| compound | theory | d_min (film–substrate) [Å] | interface dipole potential step ΔV [eV] |
|---|---|---|---|
| I41md NbP (101) deposited on R-3c CaCO3 (21-34) | r²SCAN+rVV10 | 2.13 | 1.15 |
| Fm-3m Al(100) on P4/nmm AgLaOS(001), fit 2 | r²SCAN+rVV10 | 2.62 | 0.631 |
| Pm-3m LaCd (110) deposited on Pnma CaZrO3 (100) | r²SCAN+rVV10 | 2.40 | 0.901 |
| P63mc MoN(11-20) on Pnma Tl2BeF4(100) | r²SCAN+rVV10 | 2.20 | 1.10 |
| Fm-3m TiN(100) on Pnma SrCaSi(100) | r²SCAN+rVV10 | 2.61 | 0.585 |
| Fd-3m MgRh2O4 (100) deposited on F-43m InP (100), lattice match 2 | r²SCAN+rVV10 | 1.65 | -0.0730 |
| Pmmn RuB2(100) on Pnnm InS(010), fit 2 | r²SCAN+rVV10 | 1.90 | -0.428 |
| Pm-3m FeCo (110) deposited on Pnnm OsP2 (010) | r²SCAN+rVV10 | 2.15 | -0.0363 |